We ran DFT (LDA) on CoAgAl2 [P4/mmm] (spins alternating (110) planes) and found that its V/N is 13 Å³/atom. We ran PW91 on ScFeRh [Imma] (remark: doubtful: it includes the strain energy of another functional's geometry) and found that its heat of formation is -0.6 eV/atom. When CdMg₄SSe₄ [Imm2] is calculated with HSE06@PBE, the computed bandgap is 3.0 eV. When GaYN₂ [P4̄m2] is calculated with DFT-PBE, the computed bandgap is 0.4 eV. When MnTe [P6₃/mmc] is calculated with PW91 (remark: not the ground state), the magnetization M is 1.9 μB/atom. When Fe₁₄CoNi [Cmmm] is calculated with DFT-PBEsol, the magnetization M is 2.2 μB/atom. We ran PET-OMat-S+D3(BJ) (machine-learned potential) on Al₆Se₅S [Cm] and found that its heat of formation is -0.7 eV/atom. We ran DFT-PBE on BaSr₂Ru₃O₉ [P4/mmm] (under uniaxial strain of -3% in the [100] direction) and found that its magnetization M is 0.3 μB/atom.